Simulation summary

When LiLa2AuO2Te2 in P-4m2 is calculated with evGW0@r2SCAN, the computed band gap is 2.61 eV. We ran BEEF-vdW on TaCo₃ in R3̄m and found that its computed band gap is 0.00 eV. When RuWO₅ in Amm2 (+0.75% equibiaxial strain in (100)) is calculated with PBEsol+DMFT, the computed band gap is 0.00 eV. We ran HSE06 hybrid DFT on Rb₂PbHfSe₄ in P1 and found that its computed band gap is 1.58 eV. We ran HSE06 hybrid DFT on ST12 Ge and found that its computed band gap is 1.01 eV. We ran revTPSS on Ta5Nb2 in I4/mmm and found that its computed band gap is 0.00 eV. When Sr₂Au₆Pb in Fm3̄m is calculated with HSE06 hybrid DFT, the computed band gap is 0.00 eV. In experiments on unstrained Bi2O3 (α, monoclinic, P21/c), the band gap is 2.85 eV. We ran HSE06 hybrid DFT on alpha-Bi2O3 in P21/c (+2% uniaxial strain along [100]) and found that its computed band gap is 3.23 eV. We ran HSE06+D3(BJ) on C₁₆H₄F₆P₂Te₂ in P1̄ and found that its computed band gap is 1.60 eV. We ran HSE06 hybrid DFT on Zr₄FeN₂ in Cmcm (without spin polarization) and found that its computed band gap is 0.00 eV. We ran HSE06@PBE on Al₂TaNbO₈ in Cm and found that its computed band gap is 5.65 eV. When SrMgSn₂O₆ in R3 is calculated with HSE06 hybrid DFT, the computed band gap is 4.12 eV. We ran r2SCAN meta-GGA on BaAg2IrF8 in P2/m (+3% biaxial strain in the (100) plane) and found that its computed band gap is 0.00 eV. We ran PBEsol+SOC on YAgGa in C2/m and found that its computed band gap is 0.00 eV. We ran DFT (PBEsol) on Au₄Sn in I4/m and found that its computed band gap is 0.00 eV. When C₁₄H₁₈Cu₂Cl₄N₂ in C2/m is calculated with HSE06+D3, the computed band gap is 1.45 eV.